{"compound": "NbVO5", "space_group": "Ama2", "system": "+1.2% biaxial strain in the (001) plane", "method": "PBEsol", "calculated Eg (direct) [eV]": 2.062}
{"compound": "Ga4C3", "space_group": "R-3m, No. 166", "method": "HISS", "calculated Eg (direct) [eV]": 2.872}